DFT results

Q: What does r2SCAN+rVV10 give for PbCeAg2Br8 (P-1)?
A: The closest Ag–Br contact distance is 2.59 Å, the closest Ce–Br contact distance is 2.76 Å and the closest Pb–Br contact distance is 2.98 Å.

Task: estimate the DFT-r2SCAN result for Al2YGe2 (P-3m1).
Answer: Ge-site Vzz -1.66 ×10²¹ V/m², electric field gradient asymmetry η at the germanium nucleus 0.00, magnitude of e²qQ/h at the Ge site 7.86 MHz and Ge NQR frequency ν_NQR (highest line) 1.31 MHz

Q: What does r2SCAN+U+rVV10 give for Tl6MnI8 (P-31m)?
A: The formation energy per atom is -0.7 eV per atom.

Task: estimate the r2SCAN+rVV10 result for SnHgCu2Te3Se (Cm).
Answer: Pugh ratio (K/G) 2.68, longitudinal elastic wave velocity (vl) 3.49 km s⁻¹, shear wave velocity 1.74 km s⁻¹, average sound velocity 1.96 km s⁻¹, θ_Debye 191 K and minimum lattice thermal conductivity 0.42 W/m-K

Task: estimate the r2SCAN+rVV10 result for Ag6BiBr12 (R-3).
Answer: Ag 4d orbital occupancy per atom 9.8, Ag 4d-band center vs. EF (occupied states) -3.03 eV, Bi 6s orbital occupancy per atom 2.0, Bi 6s-band center vs. EF (occupied states) -9.91 eV, Bi 6p orbital occupancy per atom 2.0 and Br 4p orbital occupancy per atom 5.4

Q: What does DFT-r2SCAN give for PaCo2Ni (P4/mmm)?
A: The CIELAB lightness L* is 78, the a* is 0.00, the b* (CIELAB color) is -3 and the colour coordinate C* (CIELAB) is 3.

Q: What does r2SCAN+rVV10 give for Ca(O2)2 (calcium superoxide) (P2/m)?
A: The hole effective mass along the b axis is 0.80 m0 and the mh* (∥ a) is 3.0 m0.

Q: What does r2SCAN+rVV10 give for Ga5TlI6 (C2/m)?
A: The E_hull is 117 meV per atom, the cohesive energy is 2.52 eV per atom, the density is 5.11 g/cm³ and the E_form (SOC) is -0.315 eV per atom.

Task: estimate the DFT-r2SCAN result for USr3N4 (P2/c).
Answer: average atomic basin volume of strontium from Bader analysis 17.8 Å^3, average atomic basin volume of uranium from Bader analysis 15.8 Å^3 and average atomic basin volume of nitrogen from Bader analysis 17.2 Å^3

Task: estimate the r2SCAN+rVV10 result for V3RbSb5 (P6/mmm).
Answer: real dielectric function ε1(633 nm) 8.2 and imaginary part of the dielectric function at 633 nm 12

Q: What does DFT-r2SCAN give for Cu3BSe4 (I-42m)?
A: The DOS(EF) is 0.58 per eV per atom.

Task: estimate the DFT-r2SCAN result for ErNaS2 (R-3m).
Answer: Er 5d orbital occupancy per atom 1.8, S 3p orbital occupancy per atom 4.9 and VBM-referenced center of mass of the occupied S 3p partial DOS -1.61 eV